Computed values

Within r2SCAN+D4, Ga substituting for Zn (next to 4 S) in Mg2Zn2S3Se (space group R3m) (1 in 8) (remark: doubtful: the moment doesn't fit the electron count, so bands are partly filled on this k-mesh) is found to have a net spin magnetisation per cell of 0.627 μB and a largest local spin magnetic moment μ_spin of 0.162 μB.
Within vdW-DF-cx, a Cr-on-Si substitution (CrSi) in Ba3SiO5 (space group I4/mcm) (1-in-4 replacement) is found to have a net spin magnetisation per cell of 2 μB and a largest local spin magnetic moment μ_spin of 1.618 μB.
Within r2SCAN+rVV10, a Pd-on-Li substitution (PdLi) (site 1 of 3) in beta-Li3TaO4 (space group C2/c) (1-in-12 replacement) is found to have a net spin magnetisation per cell of 1 μB and a largest local spin magnetic moment μ_spin of 0.727 μB.
A Ge-on-S substitution (GeS) (site 1 of 2) in 4H-ZnS (1-in-16 replacement) was studied in DFT-LDA (remark: doubtful: the moment doesn't fit the electron count, so bands are partly filled on this k-mesh), where its net spin magnetisation per cell equals 0.614 μB and its largest local spin magnetic moment μ_spin equals 0.266 μB.
A neutral H vacancy (1-fold site) in Sr2PtH4 (space group I4/mmm) (35-atom cell) was studied in BEEF-vdW, where its net spin magnetisation per cell equals 0.999 μB and its largest local spin magnetic moment μ_spin equals 0.278 μB.
A P-on-O substitution (PO) (site 1 of 4) in monoclinic AlNbO4 (space group C2/m) (1-in-32 replacement) was studied in r2SCAN meta-GGA, where its net spin magnetisation per cell equals 1 μB and its largest local spin magnetic moment μ_spin equals 0.424 μB.
Within r2SCAN+D3(BJ), a Sb-on-Mg substitution (SbMg) in RbKMgCl4 (space group I4mm) (1-in-5 replacement) is found to have a net spin magnetisation per cell of 1 μB and a largest local spin magnetic moment μ_spin of 0.394 μB.
Ge substituting for Al (next to 6 Al, 3 Co, 4 Ir and 1 Rh) in Ir2RhCoAl4 (space group R-3m) (1 in 16) was studied in DFT (PBEsol) (remark: doubtful), where its net spin magnetisation per cell equals 1.105 μB.
Within DFT (PBEsol), a Si-on-Al substitution (SiAl) (next to 3 As and 1 P) in In3Al3PAs5 (space group Pm) (1-in-6 replacement) (remark: doubtful) is found to have a net spin magnetisation per cell of 0.118 μB and a largest local spin magnetic moment μ_spin of 0.020 μB.
Within DFT-LDA, a Mg-on-Ga substitution (MgGa) (next to 1 P and 3 Sb) in InGa3P3Sb (space group P3m1) (1-in-12 replacement) (remark: doubtful) is found to have a net spin magnetisation per cell of 0.191 μB and a largest local spin magnetic moment μ_spin of 0.021 μB.
An Al-on-Mn substitution (AlMn) (9-fold site) in Ca2Mn2O2SSe (space group P1) (1-in-8 replacement) was studied in BEEF-vdW, where its net spin magnetisation per cell equals 4 μB and its largest local spin magnetic moment μ_spin equals 4.212 μB.
A neutral C vacancy in RbLaSiC4N8 (space group I-4) (30-atom cell) was studied in TASK, where its net spin magnetisation per cell equals 2 μB and its largest local spin magnetic moment μ_spin equals 0.953 μB.
Within r2SCAN meta-GGA, a Ga-on-Zn substitution (GaZn) in Sr3Cu2Zn2Sb4 (space group P-3m1) (1-in-6 replacement) (remark: doubtful) is found to have a net spin magnetisation per cell of 0.333 μB and a largest local spin magnetic moment μ_spin of 0.046 μB.
Within LAK, a neutral Ga monovacancy (VGa) (site 1 of 5) in Ga5AlP5As (space group P3m1) (periodic cell with 48 atoms) (remark: doubtful: the moment doesn't fit the electron count, so bands are partly filled on this k-mesh) is found to have a net spin magnetisation per cell of 1.221 μB and a largest local spin magnetic moment μ_spin of 0.324 μB.
Within r2SCAN meta-GGA, a neutral N monovacancy (VN) (next to 3 Sc and 1 Sn) in Sc2ZnSnN4 (space group Pm) (periodic cell with 32 atoms) is found to have a net spin magnetisation per cell of 1 μB and a largest local spin magnetic moment μ_spin of 0.069 μB.
A Rb-on-Sr substitution (RbSr) in Sr2CoTaO6 (space group Fm-3m) (1-in-8 replacement) was studied in TASK (remark: doubtful: the cells may be in different spin or electronic states, so their differences needn't come from the stated change), where its net spin magnetisation per cell equals 17 μB and its largest local spin magnetic moment μ_spin equals 3.179 μB.
A Pa-on-U substitution (PaU) in Ba3UAgS6 (space group R-3c) (1-in-4 replacement) was studied in DSH, where its net spin magnetisation per cell equals 3 μB and its largest local spin magnetic moment μ_spin equals 1.286 μB.
Within DFT-LDA, Ca substituting for Mg in MgNi2O4 (space group I41/amd) (1 in 4) is found to have a net spin magnetisation per cell of 8 μB and a largest local spin magnetic moment μ_spin of 0.742 μB.
Within DFT-LDA, a neutral Sc monovacancy (VSc) (site 2 of 2) in Sc3Ga2Al3P8 (space group Cmm2) (periodic cell with 32 atoms) (remark: doubtful: the cell, or its vacuum, may be too small for this result) is found to have a net spin magnetisation per cell of 0.333 μB and a largest local spin magnetic moment μ_spin of 0.045 μB.
Within DFT (PBEsol), a Mn-on-Cr substitution (MnCr) in Cr2Ag2SbS6 (space group C2/m) (1-in-6 replacement) is found to have a net spin magnetisation per cell of 16 μB and a largest local spin magnetic moment μ_spin of 3.267 μB.
Within r2SCAN meta-GGA, a neutral Co antisite on the Y site (CoY) in Y2CoNiO6 (space group R-3) (periodic cell with 40 atoms) is found to have a net spin magnetisation per cell of 15.9 μB and a largest local spin magnetic moment μ_spin of 2.867 μB.
Within mTASK, Pt substituting for Au in LaAuS2 (space group R-3m) (1 in 7) is found to have a net spin magnetisation per cell of 1.001 μB and a largest local spin magnetic moment μ_spin of 0.628 μB.
Within HSE06 hybrid DFT, a vanadium-on-Cr substitution (next to 1 Cr, 1 Se and 5 Te) in Cr5Te6Se2 (space group C2/m) (1-in-10 replacement) is found to have a net spin magnetisation per cell of 27.86 μB and a largest local spin magnetic moment μ_spin of 3.433 μB.
A neutral Zr antisite on the Pd site (ZrPd) in Zr2PdS4 (space group I41/amd) (periodic cell with 28 atoms) was studied in MS0 (remark: doubtful: the moment doesn't fit the electron count, so bands are partly filled on this k-mesh), where its net spin magnetisation per cell equals 0.846 μB and its largest local spin magnetic moment μ_spin equals 0.120 μB.